DFT results

Formula	Space group	System	Theory	Result
TaZr2Mn	Immm	-	HISS	electronic density of states near the Fermi level (within about 0.2 eV) 0.628 states/eV per atom; ⟨vF⟩ 3.720 10⁵ m/s
AlNbO4	F-43m	under 8 GPa pressure	HSE06+BSE	lowest optically allowed excitonic transition energy 4.244 eV; refractive index at λ = 589 nm from the Bethe–Salpeter equation 1.628
2H-CuAlO2	P63/mmc	(10-10) plane strained biaxially by +1.6%	PBEsol	strain energy 6.733 meV atom⁻¹; mean in-plane normal stress in the tension-positive convention 7.252 GPa
wurtzite MgSe	-	(10-10) plane strained biaxially by +1.2%	PET-MAD-S 1.6 (machine-learned potential)	average volume per atom 26.7 Å^3/atom
Sc2InGaN4	P2/m	(001) plane strained biaxially by +0.8%	HSE06	computed bandgap 2.71 eV
LiScBr4	P2/m	-	HSE06+D3	mean distance between the bromine site and the 3 closest atoms 2.690 Å
ordered TiGe0.5Si1.5	P4/nmm	-	HISS	computed bandgap 0.00 eV
Sr2YScAg4Zn2	C222	-	HSE06	min. optical phonon freq. at Γ (imag. as negative) 21.58 cm-1
BaCuIn3	I-4m2	-	MACE-MPA-0 (machine-learned potential)	E_form -0.23 eV atom⁻¹
ordered Sn0.5Ge0.5O2	Cmmm	(001) plane strained biaxially by -1.5%	HSE06	computed bandgap 3.12 eV
Au4Li	I4/mmm	-	r2SCAN	mass density 15.87 g/cm3; ⟨dNN⟩ 2.776 Å; unit-cell parameter a 2.805 Å; c-axis length 21.13 Å; mean distance between the lithium site and the 12 closest atoms 2.772 Å
Mg2TaO3	C2/m	-	r2SCAN	electronic density of states near the Fermi level (within about 0.4 eV) 0.296 states/eV per atom; frequency of the highest optical mode at Γ in the computed cell 560.0 cm-1